DFT results

Formula, Symmetry, System, Method, Remark, Result
SnCrTe3, -, sheet, GGA-PBEsol, -, average distance from each atom to its closest neighbor 2.733 Å; vertical distance between the top and bottom atoms 3.426 Å; unit-cell edge length a 6.948 Å; mean Sn–neighbor distance (4 nearest neighbors) 2.769 Å
TiMo, -, "(010) thin film, t_film ≈ 9 Å, surface ∥ parent {110}_cubic, outermost Ti → Cu", GGA-PBEsol, -, calculated band gap Eg 0.00 eV
Sn5C4Ge, "R3m, No. 160", "(11-20) slab, 7.5 Å thick", BLYP, -, IP 4.33 eV
TaW3Se8, P-6m2, "neutral W vacancy (site 1 of 2), 36-atom cell, from the pure elements", rev-vdW-DF2, doubtful: it includes the strain energy of another functional's geometry, formation energy E_f 4.63 eV
GaAlAs2, Cm, "(010) surface, 8.0 Å film", GGA-PBEsol, -, calculated band gap Eg 1.00 eV
HfPt3S3Te5, -, sheet, GGA-PBE, doubtful, E_vac − EF 4.24 eV
RbInTe2, "I4/mcm, No. 140", "(101) slab, 11.3 Å thick", r2SCAN meta-GGA, -, calculated smallest direct gap 1.795 eV
CoNi2Si6, "Immm, No. 71", "(100) slab, 7.6 Å thick", PW91, -, electronic density of states near the Fermi level (within about 0.2 eV) 0.263 states/eV per atom